DFT results

When Ca3GeS (#74) is calculated with r2SCAN, the unit cell dimension a is 7.287 angstrom, the lattice constant b is 10.74 angstrom, the c-axis length is 7.265 angstrom, the calculated density is 2.628 g/cm^3, the mean distance to the closest neighbouring atom is 2.774 angstrom and the shortest bond length from Ca to its first coordination sphere is 2.703 angstrom.
We ran PBE on CuMnSb (I-4m2) (+2% biaxial strain in the (100) plane, other dimensions held) and found that its magnetic moment is 0.00 μB per atom.
We ran PBE on Ga2SbBr (#166) and found that its lowest zone-center optical phonon frequency (negative if imaginary) is -67.16 cm^-1.
When NaBiF2Br2 (#99) (+2% biaxial (001) strain at constant perpendicular cell length) is calculated with SevenNet-l3i5 (machine-learned potential) (remark: without LO-TO splitting), the highest-frequency Γ mode without LO–TO splitting is 246 cm^-1.